{"formula": "cadmium(II) telluride", "sg": "F-43m", "case": "missing cadmium atom at the tellurium-terminated core of the 30° Shockley partial, b = 1/6⟨112⟩, ξ ∥ ⟨110⟩, slip plane (111), lowest-energy core configuration found, one defect every 18.5 Å along the line", "xc": "DFT (r2SCAN)", "remark": "this method missed its lab check in Si", "Eb to the dislocation (Eb > 0 attractive), EF − E_VBM = 0.51 eV [eV]": 0.92, "Eb to the dislocation (Eb > 0 attractive), EF − E_VBM = 1.12 eV [eV]": -0.30}
{"formula": "zirconium", "sg": "P6_3/mmc", "case": "C interstitial at a prismatic ⟨a⟩ edge dislocation, 1/3⟨11-20⟩(1-100) slip system, line direction ξ = [0001], 1 defect per 10.2 Å of line length", "xc": "r²SCAN on PBEsol geometries", "remark": "this method missed its lab check in other metals", "segregation energy to the dislocation, sign chosen so that positive means attraction [eV]": 0.16}
{"formula": "zinc monosulfide", "sg": "F-43m", "case": "N substituting for S at an undissociated screw dislocation, Burgers vector 1/2⟨110⟩, line along ⟨110⟩, core structure: shuffle set, in the middle of a six-membered ring, one defect per 15.2 Å of line", "xc": "dielectric-dependent r²SCAN hybrid on r²SCAN geometries", "remark": "the same calculation in r2SCAN missed its lab check in Si", "dislocation binding energy of the defect with charge -1, positive if attractive [eV]": 0.23}
{"formula": "Si", "sg": "Fd-3m", "case": "C on Si's site at the Frank partial of vacancy type, Burgers vector 1/3⟨111⟩, line along ⟨110⟩, fault plane (111), core structure: 5/7 ring, with every atom fourfold, one defect per 15.4 Å of line", "xc": "DFT (r2SCAN)", "remark": "this method missed its lab check", "Eb to the dislocation (Eb > 0 attractive), EF − E_VBM = 0.15 eV [eV]": 1.70, "Eb to the dislocation (Eb > 0 attractive), EF − E_VBM = 0.54 eV [eV]": 1.70}
{"formula": "AlN", "sg": "P63mc", "case": "C on Al's site at the threading mixed (a+c) dislocation, Burgers vector 1/3⟨11-23⟩, line along [0001], glide plane (1-100), lowest core structure found, one defect per 10.0 Å of line", "xc": "HSE06 on r²SCAN geometries", "remark": "the same calculation in r2SCAN missed its lab check in Si; may not be converged with the cell's size", "dislocation binding energy of the defect with charge +1, positive if attractive [eV]": 4.40, "dislocation binding energy of the defect with charge -1, positive if attractive [eV]": 5.15}
{"formula": "columbium", "sg": "Im-3m", "case": "substitutional S on the Nb site at the 1/2⟨111⟩ edge dislocation, dislocation with b = 1/2⟨111⟩ lying along ⟨112⟩ in the (110) slip plane, defect–image distance 8.0 Å along the line", "xc": "RPBE on PBEsol geometries", "remark": "the same calculation in r2SCAN missed its lab check in other metals", "segregation energy to the dislocation, sign chosen so that positive means attraction [eV]": 1.25}
{"formula": "GaAs", "sg": "F-43m", "case": "interstitial Ni at the Ga core of the 90° Shockley partial, Burgers vector 1/6⟨112⟩, line along ⟨110⟩, glide plane (111), core structure: glide set, with the double-period reconstruction, one defect per 16.0 Å of line", "xc": "HSE06 on r²SCAN geometries", "remark": "the same calculation in r2SCAN missed its lab check in Si; includes the potential of a charged line, which depends on the cell", "Eb to the dislocation (Eb > 0 attractive), EF − E_VBM = 0.45 eV [eV]": 1.24, "Eb to the dislocation (Eb > 0 attractive), EF − E_VBM = 1.19 eV [eV]": 0.60}
{"formula": "carborundum", "sg": "P6_3mc", "case": "Fe dopant on the Si sublattice at the C core of the 90° Shockley partial on the basal plane, 4H polytype, Burgers vector 1/3⟨1-100⟩, line along ⟨11-20⟩, glide plane (0001), core structure: glide set, with the double-period reconstruction, one defect per 12.3 Å of line", "xc": "HSE06 on r²SCAN geometries", "remark": "the same calculation in r2SCAN missed its lab check in Si", "Eb to the dislocation (Eb > 0 attractive), EF − E_VBM = 0.49 eV [eV]": 1.39, "Eb to the dislocation (Eb > 0 attractive), EF − E_VBM = 2.91 eV [eV]": 0.89}
{"formula": "aluminum monophosphide", "sg": "F-43m", "case": "F interstitial at the Al-core 30° Shockley partial dislocation, Burgers vector 1/6⟨112⟩, line along ⟨110⟩, glide plane (111), core structure: glide set, with its core atoms paired along the line, one defect per 15.5 Å of line", "xc": "DFT (r2SCAN)", "remark": "this method missed its lab check in Si; includes the potential of a charged line, which depends on the cell", "dislocation binding energy of the defect with charge -1, positive if attractive [eV]": 0.21}
{"formula": "germanium", "sg": "Fd-3m", "case": "palladium interstitial at the Lomer edge dislocation, Burgers vector 1/2⟨110⟩, line along ⟨110⟩, glide plane (001), core structure: 5/7 ring, one defect per 16.1 Å of line", "xc": "HSE06 on r²SCAN geometries", "remark": "the same calculation in r2SCAN missed its lab check in Si; an electronic state is unsure; the crystal between the cell's cores is strongly sheared", "Eb to the dislocation (Eb > 0 attractive), EF − E_VBM = 0.05 eV [eV]": 1.00, "Eb to the dislocation (Eb > 0 attractive), EF − E_VBM = 0.14 eV [eV]": 1.00}
{"formula": "indium monophosphide", "sg": "F-43m", "case": "sulfur on the phosphorus sublattice at the P-core 30° Shockley partial dislocation, Burgers vector 1/6⟨112⟩, line along ⟨110⟩, glide plane (111), core structure: glide set, with its core atoms paired along the line, one defect per 16.7 Å of line", "xc": "dielectric-dependent r²SCAN hybrid on r²SCAN geometries", "remark": "the same calculation in r2SCAN missed its lab check in Si; includes the potential of a charged line, which depends on the cell", "dislocation binding energy of the defect with charge +1, positive if attractive [eV]": 0.03}
{"formula": "zinc monoxide", "sg": "P6_3mc", "case": "Hg replacing Zn at a mixed edge–screw threading dislocation with an a+c Burgers vector, b = 1/3⟨11-23⟩, line direction [0001], slip plane (1-100), lowest-energy core found, one defect every 10.4 Å along the line", "xc": "DFT (r2SCAN)", "remark": "this method missed its lab check in Si; may not be converged with the cell's size", "dislocation binding energy of the defect with charge 0, positive if attractive [eV]": 0.82}
{"formula": "carbon", "sg": "Fd-3m", "case": "interstitial hydrogen atom at the Frank partial dislocation bounding an extrinsic stacking fault, Burgers vector 1/3⟨111⟩, line along ⟨110⟩, fault plane (111), core structure: 5/7 ring, with every atom fourfold, one defect per 10.1 Å of line", "xc": "DFT (r2SCAN)", "remark": "this method missed its lab check in Si", "Eb to the dislocation (Eb > 0 attractive), EF − E_VBM = 0.14 eV [eV]": 3.16, "Eb to the dislocation (Eb > 0 attractive), EF − E_VBM = 3.3 eV [eV]": 4.72}
{"formula": "BAs", "sg": "F-43m", "case": "P on B's site at the B core of the 30° Shockley partial, Burgers vector 1/6⟨112⟩, line along ⟨110⟩, glide plane (111), core structure: glide set, with its core atoms paired along the line, one defect per 13.5 Å of line", "xc": "DFT (r2SCAN)", "remark": "this method missed its lab check in Si; includes the potential of a charged line, which depends on the cell", "dislocation binding energy of the defect with charge +2, positive if attractive [eV]": 1.65, "dislocation binding energy of the defect with charge +1, positive if attractive [eV]": 1.75}
{"formula": "gallium(III) antimonide", "sg": "F-43m", "case": "boron on the gallium sublattice at the Ga-core 30° Shockley partial dislocation, Burgers vector 1/6⟨112⟩, line along ⟨110⟩, glide plane (111), core structure: glide set, with its core atoms paired along the line, one defect per 17.3 Å of line", "xc": "HSE06 on r²SCAN geometries", "remark": "the same calculation in r2SCAN missed its lab check in Si; an electronic state is unsure", "Eb to the dislocation (Eb > 0 attractive), EF − E_VBM = 0.1 eV [eV]": 0.36, "Eb to the dislocation (Eb > 0 attractive), EF − E_VBM = 0.69 eV [eV]": 0.36}
{"formula": "gold", "sg": "Fm-3m", "case": "Cl_i at the 1/2⟨110⟩ 60° dislocation, dislocation with b = 1/2⟨110⟩ lying along ⟨110⟩ in the (111) slip plane, defect–image distance 8.7 Å along the line", "xc": "r²SCAN on PBEsol geometries", "remark": "this method missed its lab check in other metals", "segregation energy to the dislocation, sign chosen so that positive means attraction [eV]": 2.28}